Computed values

When Sn4SbAs5 in I4/mmm, no. 139 is calculated with r2SCAN, the L* is 91, the a* coordinate in CIELAB color space is 0.00, the CIE 1976 b* coordinate is 0.00 and the CIELAB chroma is 0.00.
We ran r2SCAN on Pd3PtSi4 in Pm and found that its L* is 73, its a* coordinate in CIELAB color space is 0.00, its CIE 1976 b* coordinate is -4 and its CIELAB chroma is 4.
We ran r2SCAN on CaNiCu in Cm, no. 8 and found that its L* is 80, its a* coordinate in CIELAB color space is 0.00, its CIE 1976 b* coordinate is 3 and its CIELAB chroma is 3.
We ran r2SCAN on Zr4Zn3 in I4/mmm, no. 139 and found that its L* is 80, its a* coordinate in CIELAB color space is -1, its CIE 1976 b* coordinate is 2 and its CIELAB chroma is 2.
We ran r2SCAN on Ti8C3N2 in C2/m, no. 12 and found that its L* is 76, its a* coordinate in CIELAB color space is 1, its CIE 1976 b* coordinate is 8 and its CIELAB chroma is 8.
We ran r2SCAN on W2MoCr in P4/mmm, no. 123 and found that its L* is 80, its a* coordinate in CIELAB color space is -1, its CIE 1976 b* coordinate is -2 and its CIELAB chroma is 2.
We ran r2SCAN on La4Ag2Au5 in P2/m, no. 10 and found that its L* is 79, its a* coordinate in CIELAB color space is 1, its CIE 1976 b* coordinate is 11 and its CIELAB chroma is 11.
When TmZrSb in I4/mmm, no. 139 is calculated with r2SCAN, the L* is 71, the a* coordinate in CIELAB color space is 0.00, the CIE 1976 b* coordinate is 0.00 and the CIELAB chroma is 0.00.
We ran r2SCAN on Zr2CN in R-3m and found that its L* is 53, its a* coordinate in CIELAB color space is 24, its CIE 1976 b* coordinate is -3 and its CIELAB chroma is 24.
We ran r²SCAN+rVV10 on La2SnBi5 in Cmmm, no. 65 and found that its L* is 85, its a* coordinate in CIELAB color space is 1, its CIE 1976 b* coordinate is 3 and its CIELAB chroma is 3.
We ran r2SCAN on Ti2TaGe in P4/mmm and found that its L* is 77, its a* coordinate in CIELAB color space is 1, its CIE 1976 b* coordinate is 1 and its CIELAB chroma is 1.
We ran r2SCAN on TiTaMoCo in F-43m, no. 216 and found that its L* is 81, its a* coordinate in CIELAB color space is -2, its CIE 1976 b* coordinate is -3 and its CIELAB chroma is 3.